Computed values

Crystal & Space group & Case & Method & Remark & Surface energy [J/m^2] \\
\hline
Li10SrLa4Al4SiO20 & Cm & (20-1) surface & DFT-r2SCAN & may be polar & 1.25 \\
ScVOs₂ & Fm3̄m & (331)-oriented surface & DFT-r2SCAN & - & 2.87 \\
GaTeCl & Pca21 & (010) surface & r2SCAN+rVV10 & - & 0.09 \\
Ru₂NbGe & I4/mmm & (213)-oriented surface & DFT-r2SCAN & - & 1.90 \\
WNiB₂ & Cmcm & (150)-oriented surface & DFT-r2SCAN & - & 2.19 \\
CsNaBa₂Hg₂Se₂S₂F₂ & C2/m & (061)-oriented surface & r2SCAN+rVV10 & perhaps lowered by a distortion & 0.44 \\
Ca₂₆ThC₂₇Se₉ & P3m1 & (112̄0)-oriented surface & DFT-r2SCAN & - & 0.89 \\
SrSnTe₂ & R3̄m & (101̄1)-oriented surface & r2SCAN+rVV10 & - & 0.44 \\
Ga₁₅AlHfSn₇O₄₀ & P1 & (001)-oriented surface & DFT-r2SCAN & - & 1.11 \\
Co₂FeSi & F4̄3m & (110)-oriented surface & DFT-r2SCAN & - & 2.07 \\
Zr6In2N & Fm-3m & (100) surface & DFT-r2SCAN & - & 1.56 \\
CdInPS & R3m & (11-20) surface & r2SCAN+rVV10 & - & 0.71 \\